Ca2AlNbO6 in R3 / G0W0 with spin-orbit coupling / computed energy gap: 6.22 eV
W8O25 in P-4 / DFT-r2SCAN / enthalpy of formation: -2.22 eV atom⁻¹
AlInCl₄ in #62, (210) facet / DFT-r2SCAN / surface energy: 0.07 J/m2
Hf₆MnCa₇N₁₄ in #148 / DFT-r2SCAN / crystallographic density Dx: 7.46 g/cm³ / E_hull (compound itself excluded from the hull): 29 meV atom⁻¹ / cohesive energy: 6.05 eV atom⁻¹
Al₆Ga₅SbAs₁₀ in #44, H interstitial defect / the study of a defect (r²SCAN, against HSE06's band edges) / mid-gap defect formation energy in the most favourable chemical-potential limit: 1.55 eV
NbHfC₂ in #166, Cu at infinite dilution / DFT-r2SCAN / solution energy of Cu relative to its pure element: 2.91 eV / ΔH_sol(Cu) at saturation: 2.91 eV / Cu-induced volume change per dopant atom: 8.8 Å^3 / solution enthalpy difference (at saturation minus from the element): 0.00 eV
Ga₄BeCuIr₆ in #99 / DFT-r2SCAN / crystallographic density Dx: 15.80 g/cm³ / cohesive energy: 5.55 eV atom⁻¹ / electronic DOS g(EF): 0.259 per eV per atom
InSc₄N₅ in #166 / the study of doping limits (r²SCAN+rVV10, against HSE06's band edges) / p-type doping limit relative to the valence band maximum: 0.08 eV / upper limit of the Fermi level under n-type doping, measured down from the CBM: -0.45 eV